First-principles data

[PBE] Na3Ag2Cl5 [R-3m], (11-20) surface, 8.1 Å film: electron affinity = 3.0 eV
[RPBE] (110)-oriented zinc-blende aluminium nitride surface, 10.9 Å slab: electron affinity = 3.0 eV; vs observed: AlN (phase not stated): electron affinity = 1.9 eV (clean surface, approximate)